GeSi6C7 (space group R3m), at 4.5 GPa; rev-vdW-DF2; atomic volume 10.7 Å³/atom
TiRuO3 (space group R3c), at 5 GPa; PET-MAD-S 1.6 (machine-learned potential) (remark: doubtful: it relaxed to a cell whose proportions differ from the given one's by over 8%); atomic volume 10.1 Å³/atom
PbMg3S4 (space group R3m), at 2 GPa; MACE-MPA-0 (machine-learned potential); atomic volume 25.0 Å³/atom
ordered In0.5Ga0.5Se, two-dimensional structure, +1.2% biaxial strain in its plane; PET-OMat-S (machine-learned potential); lowest zone-center optical phonon frequency (negative if imaginary) 42.38 cm-1